Task: estimate the PBE0-D3(BJ)/SMD//B3LYP-D4 result for the aqueous cleavage of the Si-N bond of Si(CH3)2(NH2)-NHSiH3 (a cluster model of SiCN) by HF with H3PO4 (3 further explicit waters, etchant at 1 mol/L, its parts already together, associative path) (remark: this method missed its lab check).
Answer: reactant-complex free energy at 25 °C, referenced to the free reactants -34.1 kJ/mol, G(TS1) − G(separated reactants) for Si–F bond formation with H transfer at 25 °C 4.0 kJ/mol, G_rel of the 1st intermediate (adduct, T = 25 °C, referenced to separated reactants) -21.1 kJ/mol, Gibbs free energy of the second intermediate (adduct) relative to the separated reactants at 25 °C -42.0 kJ/mol and ΔG of the product complex vs. separated reactants (25 °C) -54.3 kJ/mol

Task: estimate the HSE06-D3(BJ)//r2SCAN+rVV10 result for the reaction Zn(Me2amd)2* → Zn(Me2amd)2(g) (Me2amd = N,N'-dimethylacetamidinate) at the added Zn atom (originally bonded to 5 F) on ZnF2(110) + 1 ZnF2 unit (1.65 nm² surface cell) (remark: not checked against measurements).
Answer: energy change on desorption of the etch product 2.89 eV

Q: What does DFT (r2SCAN) give for Ti diffusing by the vacancy mechanism in tetragonal Ru2Al3 in #139 (Ru-substitutional, in a pair with V_Ru, rich limits at Δμ_i = 0 or zero vacancy formation energy, whichever is reached first, without other compounds) (remark: this method missed its lab check; a structure wasn't relaxed in its final electronic state; an upper bound; diffusion in real samples may be far faster)?
A: The activation energy of diffusion with equilibrium vacancies, Ru-rich is 5.74 eV and the activation energy of diffusion with equilibrium vacancies, Al-rich is 3.83 eV.

Q: What does rev-vdW-DF2 give for the reaction C2H4* → 2 CH2* on Si-terminated PtSi(011) (axes b < a < c) precovered with 15.8 Si per nm² (surface cell area 1.58 nm²) (remark: this method missed its lab check on clean surfaces' barriers; the barrier may be too high, as the path starts above the reactants' lowest state; the surface itself rearranges; the search may have missed a lower arrangement of the layer)?
A: The transition-state energy relative to the separately adsorbed products is 2.38 eV, the apparent activation barrier, referenced to the gas-phase reactant is 0.62 eV and the ΔE_a,app (covered − clean), with gas-phase reference states is 0.12 eV.

Q: What does HSE06 on r2SCAN geometries give for an O atom (bonded to 1 In, 1 Ga and 2 Zn; 3.72 Å from the defect) at interstitial H (charge +1; as a hydroxyl; nearest metals Ga at 2.4 Å, Zn at 2.5 Å, In at 2.6 Å, In at 3.1 Å and Zn at 3.1 Å) in a-InGaZnO4 obtained at a quenching rate of 3 K ps⁻¹ (remark: such values missed their lab check; a learned potential made the glass)?
A: The electric quadrupole coupling constant C_Q of the O-17 nucleus is -2.11 MHz.

Q: What does DD-r2SCAN give for an O vacancy defect in rutile germanium dioxide (spin-polarized, total moment 1 μB at charge state +1 and 0 μB at charge state 0) (remark: one charge is never the lowest (negative U); such values missed their lab check)?
A: The lattice relaxation energy in charge state +1, starting from the relaxed structure of charge state 0 is 1.49 eV, the Huang–Rhys factor on the q = +1 potential energy surface, starting from the q = 0 structure is 36, the effective phonon energy ħΩ in charge state +1, along the +1/0 configuration coordinate is 36 meV, the lattice relaxation energy in charge state 0, starting from the relaxed structure of charge state +1 is 1.27 eV, the Huang–Rhys factor on the q = 0 potential energy surface, starting from the q = +1 structure is 29 and the effective phonon energy ħΩ in charge state 0, along the +1/0 configuration coordinate is 37 meV.

Q: What does DFT (r2SCAN) give for an O atom (bonded to 2 In, 1 Ga and 1 Zn; 2.91 Å from the defect) at an O vacancy with one H 2.1 Å away (charge -1; as H on metal; the missing O was bonded to 1 In, 1 Ga and 1 Zn; the metals nearest to the vacant site are Zn at 1.5 Å, Ga at 1.6 Å, In at 2.4 Å, Ga at 3.1 Å and Zn at 3.3 Å) in amorphous InGaZnO_x (In/Ga/Zn molar ratio 1/3/2) (remark: such values missed their lab check; a learned potential made the glass; the structure isn't a minimum in HSE06; metals trap two of the electrons, and in HSE06 such forms are almost never as stable as charge +1)?
A: The electric quadrupole coupling constant C_Q of the O-17 nucleus is 2.49 MHz and the EFG tensor asymmetry is 0.82.

Task: estimate the hybrid DFT (HSE06) result for an As dangling bond with one As, one Ga and one In back-bond near the Al2O3/As-terminated In0.5Ga0.5As(001) interface (1.4 Å into the In0.5Ga0.5As from interface 2, the lower As-terminated (001) face of In0.5Ga0.5As against Al2O3, total charge 0, reaction: As-H + H2O → As-OH + H2) (remark: one path at one site in one model; an end point may not be fully relaxed; may include a change elsewhere in the stack; more than one step, with one saddle converged; the path dips below its start; not checked against measurements).
Answer: E_a (forward) 1.86 eV

Q: What does HSE06 on r2SCAN geometries give for an O atom (bonded to 1 In and 4 Zn at 2.02 to 2.19 Å) in amorphous In-Zn mixed oxide with a molar In-to-Zn ratio of 1:3 (quenched structure 5, no defects) (remark: such values missed their lab check; a learned potential made the glass)?
A: The electric quadrupole coupling constant C_Q of the O-17 nucleus is -3.10 MHz.

Q: What does rev-vdW-DF2 give for the band of the rock of CH3 bonded to Si (the highest in wavenumber of 3 such; 3 modes per cell) at the reacting site after the step SiMe3(NMe2) → SiMe3* + NMe2* on bare GaAs(110) (1.4 nm² cell) (remark: the product may have lower forms)?
A: The harmonic freq. (intensity-weighted avg.) is 827 cm-1.

Task: estimate the PBEsol on HSE06 geometries result for the Be–B complex (Be_Si–B_C) in 4H-silicon carbide (4H polytype, charge -2, spin 1/2, on the hexagonal site of Si and the quasi-cubic site of C, about Cs symmetry, nucleus: C with 4 Si at 1.87 to 1.91 Å, 3.07 Å from the atom with the most spin, mean of 2 alike).
Answer: ¹³C Fermi contact term a 13.4 MHz, b(¹³C) (where A∥ = a + 2b) 4.22 MHz and net spin within the atom's Voronoi cell 0.040 electrons

Task: estimate the r2SCAN+rVV10 result for hexagonal carbon in #194 (graphite-like structure, under pure shear stress on (10-10) along [-12-10]).
Answer: modulus of rigidity at low strain 459 GPa